Calculated properties

| Compound | Space group | System | Method | Remark | Result |
|---|---|---|---|---|---|
| CoRh3O6 | R3m | - | r2SCAN+U | the magnetic order is undecided | magnetic moment per atom 0.00 μB per atom |
| ordered Sr₀.₂Ca₀.₈O | I4/m, tetragonal | - | r2SCAN meta-GGA | - | shear modulus μ 75 GPa; elastic modulus 184 GPa |
| Ge₂Bi₅ | P3̄m1, trigonal | - | r2SCAN+rVV10 | - | ρ_calc 8.40 g/cc; formation energy with respect to competing phases 105 meV/atom; atomisation energy per atom 2.87 eV atom⁻¹; density of states at the Fermi level 0.11 per eV per atom |
| BaCa2LaMnFeNb2O12 | Cc | - | HSE06 hybrid DFT | - | mean altermagnetic spin-splitting energy calculated with the HSE06 hybrid functional 0.100 eV |
| Cu₂Mo₂S₅ | P2₁/c, monoclinic | - | r2SCAN+rVV10 | - | magnetic moment per atom 0.00 μB per atom |
| NiSi₃ | Pm3̄m, cubic | - | r2SCAN meta-GGA | - | average volume per atom 13.9 Å³ per atom |
| NdZr₃Ta₂ | Pm, monoclinic | spin-paired calculation | r2SCAN meta-GGA | - | E_f 0.07 eV atom⁻¹ |
| Ca₂RuO₅ | P2₁/c, monoclinic | - | HSE06 hybrid DFT | - | computed Eg 1.34 eV |
| AmFe₂ | Fd3̄m, cubic | - | r2SCAN meta-GGA | - | E_f 0.13 eV atom⁻¹ |
| Pt2TiSiS6 | Cmc21 | - | r2SCAN+rVV10 | - | average volume per atom 18.7 Å³ per atom |
| MgB2O4 | C2/c | - | diffusion Monte Carlo on cohesion (with LDA's fixed nodes) | - | DMC cohesive energy 6.34 eV atom⁻¹ |
| Ga₄As₃N | P4̄3m, cubic | - | r2SCAN meta-GGA | - | computed Eg 0.00 eV |
| Mn4IrGa | P21/m | - | r2SCAN meta-GGA | - | max. atomic moment 3.68 μ_B; saturation magnetisation μ_0M_s 0.00 T; abs((N_↑ − N_↓)/(N_↑ + N_↓)) at EF 0.00 %; min(E_non-FM) − EFM -229 meV per magnetic atom |
| V₃MoC₄ | P6₃/mmc, hexagonal | - | r2SCAN meta-GGA | the magnetic order is undecided | magnetic moment per atom 0.05 μB per atom |
| SrAlSbO4 | Pccn | - | r2SCAN meta-GGA | - | E_f -2.59 eV atom⁻¹ |
| CrV₂O₂F₄ | Pmn2₁, orthorhombic | - | r2SCAN+U | - | ρ_calc 4.29 g/cc; formation energy with respect to competing phases 42 meV/atom |